DFT results

| compound | case | method | remark | In 1s XPS binding energy shift (initial-state approximation) referenced to the mean of all In sites in the defect-free film [eV] | initial-state chemical shift of the In 1s XPS binding energy from the same atom's defect-free value [eV] |
|---|---|---|---|---|---|
| melt-quenched amorphous InGaZnO4 (quench rate 3 K/ps) | In atom (bonded to 5 O; to 4 O without the defect; 2.59 Å from the defect) at interstitial H (charge -1; as a hydroxyl; nearest metals Ga at 2.4 Å, In at 2.5 Å, Zn at 2.6 Å, In at 2.6 Å and Ga at 3.5 Å) | r²SCAN | not checked against measurements; a learned potential made the glass; metals trap two of the electrons, and in HSE06 such forms are almost never as stable as charge +1; includes a lasting rearrangement of the glass; without the cell's charged background, about 0.2 eV higher per unit of positive charge; with the core hole its sign may differ | -0.01 | 0.04 |